1. AgMo (Pmma): PET-OMAD-S (machine-learned potential) volume 15.8 Å³/atom
2. Ge3C5 (P-43m): DFT (r2SCAN) electron effective mass 0.32 m_e
3. Mn3P2O10 (P21/c): PBE+U lattice constant a 6.282 Å, lattice constant b 7.790 Å, lattice constant c 7.266 Å, β of the conventional cell 91.10 °
4. Bi4CdZnO12 (Pm), under biaxial strain of -1.6% in the (100) plane: DFT-PBE volume 14.2 Å³/atom